Computed values

r2SCAN gives tetragonal FeCoNi(110) surface in P4/mmm (3.5 Å thin film) a γ_surf of 2.43 J/m^2.
HISS predicts that orthorhombic SrLa5Au6(100) surface in Cmmm (7.9 Å thin film) (remark: doubtful: it includes the strain energy of another functional's geometry) has a γ_surf of 0.75 J/m^2.
SCAN+rVV10 predicts that tetragonal KTaN2(110) surface in I-42d (4.1 Å thin film) (remark: doubtful: it includes the strain energy of another functional's geometry) has a γ_surf of 1.86 J/m^2.
PET-OMat-S (machine-learned potential) gives orthorhombic Au3Cu(100) surface in Pmmn (11.6 Å thin film) a γ_surf of 0.77 J/m^2.
MACE-MPA-0 (machine-learned potential) gives tetragonal Ti3IrRh2(101) surface in P4/mmm (8.4 Å thin film) a γ_surf of 2.23 J/m^2.
r2SCAN gives tetragonal Tl2SeI4(101) surface in I4/mmm (17.6 Å thin film) a γ_surf of 0.07 J/m^2.
r2SCAN gives monoclinic Pb4SnSTe4(010) surface in Cm (4.6 Å thin film) (remark: doubtful: it includes the strain energy of another functional's geometry) a γ_surf of 0.18 J/m^2.
r2SCAN predicts that tetragonal RhAu2Zn3(110) surface in P4/mmm (6.4 Å thin film) has a γ_surf of 1.21 J/m^2.
r2SCAN predicts that the (110) surface of Cs2KNiF6 in Fm-3m (9.4 Å film) (remark: doubtful: the reference from which the result counts may be unsound) has a γ_surf of 0.19 J/m^2.
r2SCAN gives the (001) surface of KTcO3 in P21/m (6.5 Å film) (remark: doubtful: it includes the strain energy of another functional's geometry) a γ_surf of 0.13 J/m^2.
r2SCAN predicts that monoclinic TiMo3(010) surface in P21/m (8.8 Å thin film) has a γ_surf of 2.73 J/m^2.
r2SCAN+rVV10 gives trigonal NiAgBi2(11-20) surface in P-3m1 (12.9 Å thin film) a γ_surf of 0.88 J/m^2.
optB86b-vdW gives orthorhombic ordered AgTe0.5S0.5(110) surface in Cmc21 (4.1 Å thin film) (remark: doubtful: it includes the strain energy of another functional's geometry) a γ_surf of 0.37 J/m^2.
PET-OMAD-S (machine-learned potential) predicts that the (111) surface of YGa3 in Pm-3m (14.6 Å film) has a γ_surf of 0.96 J/m^2.
TM predicts that orthorhombic ZnInNO(010) surface in Pmc21 (5.8 Å thin film) (remark: doubtful: it includes the strain energy of another functional's geometry) has a γ_surf of 0.69 J/m^2.
r2SCAN+D3(BJ)+SOC predicts that hexagonal WPt3(10-10) surface in P63/mmc (9.5 Å thin film) has a γ_surf of 2.42 J/m^2.
PBEsol gives tetragonal CdSnWO6(100) surface in P42nm (9.7 Å thin film) a γ_surf of 0.85 J/m^2.
HSEsol predicts that tetragonal USi2(100) surface in I41/amd (3.8 Å thin film) (remark: doubtful: it includes the strain energy of another functional's geometry) has a γ_surf of 1.87 J/m^2.
BLYP gives the (11-20) surface of NbAu2 in P6/mmm (11.6 Å film) (remark: doubtful: it includes the strain energy of another functional's geometry) a γ_surf of 1.06 J/m^2.
r2SCAN+rVV10 gives the (001) surface of Zr3Al2O in P4132 (3.7 Å film) a γ_surf of 2.18 J/m^2.
PET-OMat-S (machine-learned potential) predicts that monoclinic Bi3AsSe2(010) surface in C2/c (6.9 Å thin film) has a γ_surf of 0.44 J/m^2.
r2SCAN predicts that tetragonal TaMo6(100) surface in I4/mmm (6.3 Å thin film) (remark: doubtful: the cells may differ in a second way, such as a distortion that only some of them made, so their differences needn't come from the stated change) has a γ_surf of 3.55 J/m^2.
PBEsol gives orthorhombic TiB(110) surface in Pnma (4.1 Å thin film) a γ_surf of 3.42 J/m^2.
HSE06 gives the (001) surface of Nb6Mo5Ge in Immm (20.3 Å film) (remark: doubtful: it includes the strain energy of another functional's geometry) a γ_surf of 3.10 J/m^2.
r2SCAN+SOC predicts that rhombohedral Ta7Ir6(10-11) surface in R-3m (4.5 Å thin film) (remark: doubtful: it includes the strain energy of another functional's geometry) has a γ_surf of 2.99 J/m^2.
HSE06 gives the (110) surface of Pd2Au6Al in C2/m (11.6 Å film) (remark: doubtful: it includes the strain energy of another functional's geometry) a γ_surf of 1.16 J/m^2.
HSEsol predicts that rhombohedral MgAg3Ga3(11-20) surface in R-3m (8.3 Å thin film) (remark: doubtful: it includes the strain energy of another functional's geometry) has a γ_surf of 0.87 J/m^2.
HISS gives the (001) surface of Ba3GeO in Pnma (7.4 Å film) (remark: doubtful: it includes the strain energy of another functional's geometry) a γ_surf of 0.38 J/m^2.
PBEsol predicts that tetragonal YOCl(100) surface in P4/nmm (5.8 Å thin film) has a γ_surf of 0.93 J/m^2.
MS1 gives tetragonal Mg2IrSi2(100) surface in P4/mbm (12.4 Å thin film) (remark: doubtful: it includes the strain energy of another functional's geometry) a γ_surf of 1.72 J/m^2.
r2SCAN gives triclinic Sc8Hf2Zr(001) surface in P-1 (13.7 Å thin film) a γ_surf of 1.40 J/m^2.
PBEsol gives rhombohedral AlB3N4(11-20) surface in R3m (4.0 Å thin film) a γ_surf of 2.08 J/m^2.